Calculated properties

Q: What does r²SCAN+rVV10 give for CsPt<sub>2</sub>Hg<sub>3</sub> (P6/mmm)?
A: The bulk modulus B<sub>0</sub> is 72 GPa.

Q: What does r²SCAN give for Ca<sub>2</sub>Mn<sub>3</sub>O<sub>8</sub> (R-3m) (remark: the magnetic order is undecided)?
A: The total magnetic moment per atom is 0.69 μB per atom.

Q: What does r²SCAN+U+rVV10 give for V<sub>8</sub>O<sub>7</sub>F<sub>2</sub> (R-3m)?
A: The ΔE<sub>f</sub> is -2.13 eV per atom.

Task: estimate the PBE result for Gd<sub>4</sub>CO<sub>4</sub> (R-3m).
Answer: atomic volume 15.3 Å³ per atom

Task: estimate the r²SCAN+U result for Ag<sub>3</sub>Cu<sub>3</sub>Mn<sub>2</sub>O<sub>10</sub> (P-1).
Answer: maximum local magnetic moment 2.67 Bohr magnetons, unsigned degree of spin polarisation at E<sub>F</sub> 6 % and FM stabilisation energy against the most favourable competing order -59 meV per magnetic atom

Q: What does r²SCAN give for AcRu<sub>2</sub>Si<sub>2</sub> (I4/mmm)?
A: The total magnetic moment per atom is 0.00 μB per atom.

Task: estimate the HSE06 result for Mg<sub>3</sub>TeS<sub>2</sub> (Imm2).
Answer: calculated band-gap energy 2.87 eV

Q: What does r²SCAN give for Mn<sub>3</sub>BiSb<sub>2</sub> (P6<sub>3</sub>/mmc)?
A: The total magnetic moment per atom is 1.91 μB per atom.

Task: estimate the PBE result for half-Heusler TmPdSb.
Answer: ΔE<sub>f</sub> -1.10 eV per atom

Task: estimate the a study of an altermagnet's splitting in HSE06 (with r²SCAN+U's k-mesh correction) result for β-MnO<sub>2</sub> (P4<sub>2</sub>/mnm) (remark: from a coarse k-mesh).
Answer: HSE06-calculated average altermagnetic (AM) splitting of opposite-spin bands 0.099 eV

Task: estimate the r²SCAN result for Cs<sub>2</sub>AgAuO<sub>2</sub> (Imm2).
Answer: calculated band-gap energy 1.74 eV

Task: estimate the PBE result for Gd<sub>5</sub>Mn<sub>2</sub>O<sub>12</sub> (C2/m).
Answer: maximum local magnetic moment 6.80 Bohr magnetons, net magnetization 1.20 T, unsigned degree of spin polarisation at E<sub>F</sub> 100 % and FM stabilisation energy against the most favourable competing order -2 meV per magnetic atom